Simulation summary

Formula, Case, Method, Remark, +1/0 trap level above the valence band edge of 4H-SiC [eV]
silicon dangling bond (three carbon neighbors) with added fluorine near the interface between SiO2 and the (11-20) face of 4H-SiC, 0.8 Å into the 4H-SiC from interface 1, DFT-r2SCAN, one site in one model; a lower structure may be missing; the same calculation in HSE06 missed its lab check, 0.14